First-principles data

| Formula | Space group | Functional | B0 [GPa] |
|---|---|---|---|
| Mn₂FeNi intermetallic | #25 | GGA-PBEsol | 299 |